DFT results

We ran LDA on the CHf₂N₃V₂(010) surface (No. 12) (d_slab = 7.7 Å) and found that its work function is 3.55 eV.
When the intermetallic AlV(112̄0) surface (No. 187) (d_slab = 6.8 Å) is calculated with PBEsol, the work function is 4.05 eV.
We ran LDA on the ordered Zr₀.₅Ti₀.₅Si₂(010) surface (No. 38) (d_slab = 7.2 Å) and found that its work function is 4.59 eV.
We ran vdW-DF-C09 on the (100) surface of RuCuAl4 (I422) (11.9 Å film) and found that its work function is 4.06 eV.